Calculated properties

According to DFT (PBEsol), the band of the C-H stretch of CH bonded to two C and Ru (5 modes per cell) at the reacting site before the step O-H* + O-Ru(C5H5)* → (O)2Ru* + CpH (earlier: RuCp2 binds at O-H and loses Cp as CpH) on amorphous SiO2 with 4.1 OH/nm² (in-plane cell area of 1.5 nm²) (remark: not checked against measurements; one small patch, and a learned potential made the glass) has an out-of-plane IR intensity per cell of 0.5 km/mol.